Simulation summary

When ZnS(101̄0) (P3m1, trigonal) (top layer ZnS (out of Zn₃S₃), then Zn₂S₂ and, on the other side, top layer Zn₂S₂ (out of Zn₃S₃), then Zn₃S₃) is calculated with DFT-r2SCAN, the mean surface excess energy per unit area is 0.79 J/m2, the energy of occupied surface states above the valence band maximum is 1.37 eV, the energy of the lowest unoccupied surface state below the CBM is 0.72 eV and the average isotropic surface stress (positive = tensile) is -0.2 N/m.

When the (110) surface of Sc2Ni2Sn (P4/mbm) (ending in Sc over 2 Sn and, on the other side, ending in Ni over Sc2Ni2) is calculated with DFT-r2SCAN, the mean surface excess energy per unit area is 1.60 J/m2 and the average isotropic surface stress (positive = tensile) is 1.2 N/m.

We ran DFT-r2SCAN on LaIrSi(111) (P2₁3, cubic) (top layer 3 La, then 3 Ir and, on the other side, top layer 3 Si, then Ir) and found that its mean surface excess energy per unit area is 1.54 J/m2 and its average isotropic surface stress (positive = tensile) is 0.6 N/m.

When AlB2-type ErSi₂(0001) (top layer Er, then 2 Si and, on the other side, top layer 2 Si, then Er) is calculated with DFT-r2SCAN, the mean surface excess energy per unit area is 1.39 J/m2 and the average isotropic surface stress (positive = tensile) is 1.9 N/m.

When BaSrCu₂S₂F₂(101) (P4mm, tetragonal) (top layer Ba, then Cu and, on the other side, top layer Sr, then F) is calculated with DFT-r2SCAN, the mean surface excess energy per unit area is 0.67 J/m2 and the average isotropic surface stress (positive = tensile) is 0.2 N/m.

We ran DFT-r2SCAN on Sr₃Pt₄Al₄(211) (I4̄3m, cubic) (top layer 2 Al, then Sr₂Al and, on the other side, top layer SrPtAl, then Pt) and found that its mean surface excess energy per unit area is 1.14 J/m2 and its average isotropic surface stress (positive = tensile) is 0.4 N/m.

When Ti₃Ni₄Sb₄(001) (I4̄2m, tetragonal) (top layer a half-occupied layer of Ni, then Sb and, on the other side, top layer a half-occupied layer of Ni, then TiSb₂) is calculated with DFT-r2SCAN, the mean surface excess energy per unit area is 1.74 J/m2 and the average isotropic surface stress (positive = tensile) is 0.9 N/m.

When Sc₆Al₂N(100) (Fm3̄m, cubic) (top layer Sc₂Al₂, then Sc₄N and, on the other side, top layer Sc₄N, then Sc₂Al₂) is calculated with DFT-r2SCAN, the mean surface excess energy per unit area is 1.35 J/m2 and the average isotropic surface stress (positive = tensile) is 1.3 N/m.

We ran DFT-r2SCAN on the (010) surface of Li2Nd2Si3 (Cmcm) (ending in half a plane of Nd over 2 Li and, on the other side, ending in half a plane of Nd over 2 Si) and found that its mean surface excess energy per unit area is 1.16 J/m2 and its average isotropic surface stress (positive = tensile) is 0.8 N/m.

When π-Mg₃FeAl₉Si₅(101̄1) (top layer Al, then MgSi and, on the other side, top layer Al, then Si) is calculated with DFT-r2SCAN, the mean surface excess energy per unit area is 1.11 J/m2 and the average isotropic surface stress (positive = tensile) is 1.4 N/m.

When the (11-1) surface of Cu2InGaTe2Se2 (C2) (ending in Cu over Te and, on the other side, ending in Se over Ga) is calculated with r2SCAN+rVV10, the mean surface excess energy per unit area is 0.49 J/m2 and the average isotropic surface stress (positive = tensile) is 0.4 N/m.

When AgCu₂MnSe₄(110) (I4̄2m, tetragonal) (top layer AgMnSe₂, then Se and, on the other side, top layer Se, then 2 Cu) is calculated with DFT-r2SCAN, the mean surface excess energy per unit area is 0.41 J/m2 and the average isotropic surface stress (positive = tensile) is 0.2 N/m.